DFT results

Si-transfer step from adsorbed SiOH to the Ru(10-15) surface, SiOH* → OH* + Si* by rev-vdW-DF2 (remark: not checked against measurements) -> ΔE_rxn (species adsorbed separately) -0.03 eV
H-transfer step from adsorbed CH3C(C)O to the Mo(321) surface, CH3C(C)O* → CH2C(C)O* + H* by optB88-vdW//rev-vdW-DF2 (remark: not checked against measurements) -> ΔE_rxn (species adsorbed separately) -0.14 eV